{"formula": "monoclinic Nb3S3Se3Ta", "sg": "#6", "xc": "WC", "remark": "doubtful: it includes the strain energy of another functional's geometry", "formation energy referenced to the Pm phases of Nb4Se3S3 and Ta4Se3S3 [meV atom⁻¹]": -3.819}
{"formula": "InSb", "sg": "P3m1", "case": "Si substituting for Sb, 1 in 18", "xc": "SevenNet-0 (machine-learned potential)", "energy of substitution [eV]": 0.84}
{"formula": "hexagonal Si4Zr5", "sg": "#193", "xc": "DFT (r2SCAN)", "lattice parameter a [angstrom]": 8.224, "unit-cell parameter c [angstrom]": 5.648}
{"formula": "Pd8AgZn2", "sg": "C2/m", "case": "(100) surface, 6.5 Å film", "xc": "hybrid DFT (HSE06)", "remark": "doubtful: the average over energy may be far from the value at the Fermi level itself, and can even change the other way", "density of electronic states g(E) within roughly 0.2 eV on either side of the Fermi level [states/eV per atom]": 0.425}